DFT results

| Compound | Space group | Case | Method | Remark | Formation energy ΔE_f with the Fermi level at the center of the bandgap [eV] |
|---|---|---|---|---|---|
| Dy3CuGeSe7 | P63 | Cu-on-Dy antisite defect, at the allowed chemical potentials that minimize its formation energy | r²SCAN with HSE06 band edges | further charges may be stable | 1.39 |